First-principles data

adsorbed-state dissociation Al(N(CH₃)₂)Cl₂* → AlCl₂* + N(CH₃)₂* on RhAl(110) terminated by both Al and Rh | rev-vdW-DF2 | length of the breaking Al-N bond in the transition state 2.76 Å | transition-state imaginary-mode wavenumber with immobile slab atoms, sign dropped 166 cm^-1 | transition-state net Bader charge of the adsorbate -0.16 e | E_ZPE(TS) − E_ZPE(IS) -0.05 eV
Ca + W system (two neutral atoms in free space), lowest electronic state found, relative to the separated-atom limit | scalar-relativistic Hartree-Fock (remark: not checked against measurements) | interaction energy at a separation of 0.7 Å 629.5 eV | interaction energy at a separation of 0.8 Å 378.5 eV | interaction energy at a separation of 0.9 Å 234.5 eV
W(110) (clean surface), reaction Ta(NtBu)(NMe2)3 → Ta(NtBu)(NMe2)2* + NMe2* (Ta(NtBu)(NMe2)3 = (tert-butylimido)tris(dimethylamido)tantalum), 1.13 nm² periodic slab, gas held at 10 Pa | transition-state theory on rev-vdW-DF2//r2SCAN+rVV10 (remark: this method missed its lab check on sticking probabilities) | log10(k/s⁻¹) from the adsorbed state at 250 °C 10.8
gaseous La(OH)3, name: trihydroxolanthanum | ωB97M-V//ωB97X-D3(BJ) | O 2p character of the orbital vacated on vertical ionization 97 % | √⟨r²⟩ of the orbital emptied upon vertical ionization 2.3 Å
CH₃OH on Co(0001) | rev-vdW-DF2 | vibrational zero-point energy change accompanying adsorption 0.04 eV | Bader charge on the adsorbate (net) 0.00 e | work function shift on adsorption at 1 adsorbate per 0.85 nm² -0.91 eV | highest harmonic wavenumber of the adsorbate 3564 cm^-1
SOCl2 adsorbed on bare TiN(100), coverage 0.86 per nm², reacted: split into SO (on Ti) and 2 × Cl (on Ti), 2 S-Cl bonds opened | r2SCAN+rVV10 (remark: this method missed its lab check; other products may be lower) | E_ads for reactive adsorption from the gas phase (negative if exothermic) -6.31 eV
a-InGaZnO₄ cooled at a rate of 3 × 10¹² K/s, O atom (bonded to 2 In and 2 Zn; 2.88 Å from the defect) at interstitial H (charge -1; as H on metal; nearest metals In at 1.9 Å, Zn at 1.9 Å, Zn at 2.5 Å, In at 3.2 Å and In at 3.3 Å) | r²SCAN (remark: not checked against measurements; a learned potential made the glass; usually not the lowest form at this charge; includes a lasting rearrangement of the glass; without the cell's charged background, about 0.2 eV higher per unit of positive charge; with the core hole its sign may differ) | O 1s XPS binding energy shift (initial-state approximation) referenced to the mean of all O sites in the defect-free film 0.06 eV | initial-state chemical shift of the O 1s XPS binding energy from the same atom's defect-free value 0.12 eV
amorphous HfO2 with 6.7 OH per nm², Cl atom (in ClF, which has no bond to the surface; bonded to F) of reacted ClF3 (split into ClF (with no bond to the surface) and 2 × F (on Hf)), coverage 0.84 per nm² | r2SCAN on r2SCAN+rVV10 geometries (remark: one small patch, and a learned potential made the glass; other products may be lower; less sure, as electrons probably drifted into a level that the hole pulls down) | final-state Bader charge of Cl, including the core-hole charge 0.71 e | change in adsorbate Bader electron population from the ground state to the core-hole state (overestimates electron transfer) 0.34
gallium phosphide (F4̄3m, #216), Ca solute atom at an Ga lattice site, coherent TB on (111),, rotation twin, q = -1 | r2SCAN (VASP) (remark: not checked against measurements; uncertain by about 0.005 eV from the potential step across the fault) | dopant segregation energy at the site closest to the fault plane, taken from the side of the polar fault with the lower dopant energy, negative values meaning segregation is favored -0.058 eV | minimum segregation energy over sites near the planar fault, for the side of the polar fault on which the defect has the lower energy, negative if bound to the fault -0.126 eV
intermetallic MgAl₂ (I4₁/amd, #141), monocrystalline with (111) top facet, current flow in the plane of that facet and normal to [11̄0], zero surface specularity | r2SCAN + a Boltzmann size-effect model (remark: not checked against measurements; its bulk resistivity comes from a calculation that missed its lab check) | ρ(295 K) of a square wire, w = h = 5 nm 24.9 μΩ·cm | ρ(295 K) of a square wire, w = h = 10 nm 15.5 μΩ·cm | ρ(295 K) of a square wire, w = h = 20 nm 10.8 μΩ·cm
gas-phase ligand-exchange reaction PtCl₂(CO)₂ + AlI₃ → PtClI(CO)₂ + AlClI₂ | transition-state theory with Eckart tunneling on PW6B95-D3(BJ)//ωB97X-D3(BJ) (remark: not checked against measurements; overstated, as the saddle lies below the reactants) | log₁₀[k∞(100 °C)/(cm³ molec⁻¹ s⁻¹)] -9.8 | log₁₀[k∞(200 °C)/(cm³ molec⁻¹ s⁻¹)] -9.8 | log₁₀[k∞(300 °C)/(cm³ molec⁻¹ s⁻¹)] -10.1 | log₁₀[k∞(400 °C)/(cm³ molec⁻¹ s⁻¹)] -10.8
clean GaN(10-10), with one Al atom in the nearest like top site that isn't bonded to the site, reaction NH3(g) → NH2* + H* (dissociative adsorption; NH2 goes to the Ga atom and H to the N atom) at two bonded surface atoms (bare Ga and bare N), 1.32 nm² cell | r2SCAN+rVV10 (remark: not checked against measurements; the adsorbed state is at another site) | adsorption energy before reaction, E(adsorbed) − E(separated) -2.02 eV
a-SiBCN (8 at.% H, Si₂₈B₂₄N₅₄C₈H₁₀ supercell), reaction Si-N + H2 → Si-H + H-N of one molecule with one Si-N bond, bond with min. ETS among those tested | r2SCAN on r2SCAN+rVV10 geometries (remark: barely checked against measurements; the glass is a bond-switching model; this glass's gap and easiest reactions may be those of defects; probably about 0.2 eV too low, to judge by coupled cluster on molecules; the molecule may have easier ways to react) | Ea (from the molecule's lowest state next to the bond) 0.91 eV
aqueous-phase Si-O bond-breaking reaction between the HF₂⁻ anion and Si(OH)₂F-OH, 3 additional explicit water molecules, 1 M etchant, associative mechanism | ωB97M-V/C-PCM//B3LYP-D4 (remark: this method missed its lab check) | relative Gibbs energy of the pre-reactive complex (25 °C, separated reactants as zero) 2.0 kJ/mol | relative Gibbs energy of TS1 (Si-F bond forming and H transfer, 25 °C, separated reactants taken as zero) 32.5 kJ/mol | G_rel of the 1st intermediate (adduct, T = 25 °C, referenced to separated reactants) 5.5 kJ/mol | TS2 free energy vs. free reactants (2 H transfers, 25 °C) 26.8 kJ/mol | ΔG of the second intermediate vs. separated reactants (adduct, 25 °C) 19.5 kJ/mol | Gibbs free energy of TS3 (Si-O bond cleavage) relative to the separated reactants at 25 °C 22.6 kJ/mol
O + Ni system (two neutral atoms in free space), lowest electronic state found, relative to the separated-atom limit | scalar-relativistic MP2 (remark: not checked against measurements) | interaction energy at a separation of 0.9 Å 39.47 eV | interaction energy at a separation of 1 Å 21.39 eV | interaction energy at a separation of 1.1 Å 10.22 eV | interaction energy at a separation of 1.2 Å 3.015 eV | interaction energy at a separation of 1.3 Å -0.492 eV | interaction energy at a separation of 1.4 Å -2.004 eV
the reaction Si2H6* → SiH3SiH2* + H* on Si-terminated TiSi(210) (axes b < c < a) | rev-vdW-DF2 (remark: this method missed its lab check; an adsorbate has partly split; the barrier may be far too high, as the path may not begin at the reactant's lowest pose) | activation barrier relative to the adsorbed reactant 0.52 eV
CpH adsorbed on Al-terminated γ-TiAl(110) | r2SCAN+rVV10//rev-vdW-DF2 (remark: the same calculation in rev-vdW-DF2 missed its lab check on binding energies; the slab's lower magnetic state isn't used) | harmonic-oscillator adsorption free energy at 10 Pa, 200 °C 0.59 eV | harmonic-oscillator adsorption free energy at 10 Pa, 300 °C 0.85 eV | harmonic-oscillator adsorption free energy at 10 Pa, 400 °C 1.10 eV
Pca21-phase Hf₀.₅Zr₀.₅O₂ doped with 3.12% Gd and 3.12% Sc (cation-site basis) and containing 1.56% compensating O vacancies (O-site basis), zero pressure, single Hf₁₅Zr₁₅GdScO₆₃ SQS realization, lowest switching path found with all atoms free to move independently, 32 f.u. | GGA-PBEsol (remark: not checked against measurements) | activation barrier for ferroelectric switching 35.5 meV per formula unit
fluorine-functionalized amorphous SiO₂ at a coverage of 4.1 F/nm², (cyclopentadienyl)tris(dimethylamido)hafnium adsorbed, 1.45 nm² surface unit cell | optB88-vdW//r2SCAN+rVV10 (remark: not checked against measurements; one patch of a glass that a learned potential made; the slab has a lower form) | molecular adsorption energy, E(surface + molecule) − E(surface) − E(molecule) -1.03 eV
bare W(110) versus hydroxylated wurtzite ZnO(0001), with 5.6 bridging OH per nm², initial uptake of tetrakis(dimethylamido)hafnium with no inhibitor, precursor pressure of 10 Pa | transition-state theory on rev-vdW-DF2//r2SCAN+rVV10 (no better than guessing on published processes) (remark: this method missed its lab check on sticking probabilities; first steps on ideal surfaces, not a film's selectivity; this approach missed its lab check on selectivity; uptake on W(110) may be too high; uptake on ZnO may be too high) | orders of magnitude by which uptake on W(110) is faster than on ZnO at 150 °C 0.0 | orders of magnitude by which uptake on W(110) is faster than on ZnO at 250 °C 0.0 | orders of magnitude by which uptake on W(110) is faster than on ZnO at 350 °C 0.0
amorphous Si₃N₄ with NH₂ and NH surface densities of 4.3 and 4.3 nm⁻², respectively, Ru atom (in C9H10O2Ru; bonded to 8 C) of reacted RuCpEt(CO)2 (inserted into a surface Si-N bond), surface coverage 0.86 nm⁻² | HSE06 ΔSCF on r2SCAN+rVV10 geometries (remark: not checked against measurements; one small patch, and a learned potential made the glass; the surface is metastable, as it has a lower form; other products may be lower; less sure for a transition metal in a compound) | core-level Ru 3d5/2 binding-energy shift (relative to Ru bonded to 8 C in gaseous RuCpEt(CO)2) -2.73 eV
gas-phase dissociative electron attachment e⁻ + AlMe(NEtMe) → AlMe + NEtMe⁻ | ωB97M-V//ωB97X-D3(BJ) (remark: not checked against measurements) | 0 K thermochemical threshold energy 1.61 eV
niobium phosphide (I4₁md, #109), glide by [11̄0] on the (001) slip plane, glide plane in the 1.91 Å interlayer gap | r²SCAN | modulus of the Burgers vector for this slip 4.724 Å
Al(CH₃)ClF* → AlClF* + CH₃* on Al-terminated RuAl(100) | r2SCAN+rVV10//rev-vdW-DF2 (remark: this method puts whole depositions too far uphill) | reaction energy E_rxn, non-interacting separate adsorbates 1.14 eV